Simulation summary

r²SCAN run on low-density amorphous InGaZnO4 (5.53 g/cm³), O atom (bonded to 1 Ga and 2 Zn; 3.77 Å from the defect) at an O vacancy holding one H (charge +1; as H on metal; the missing O was bonded to 2 In and 1 Zn; nearest metals In at 2.1 Å, In at 2.1 Å, Zn at 2.7 Å, Zn at 3.6 Å and Zn at 3.6 Å) (remark: not checked against measurements; a learned potential made the glass; without the cell's charged background, about 0.2 eV higher per unit of positive charge; with the core hole its sign may differ) finished: initial-state ΔBE(O 1s) vs. the O mean in the defect-free film = 0.24 eV, O 1s binding energy shift without final-state effects, relative to the same atom in the absence of the defect = 0.27 eV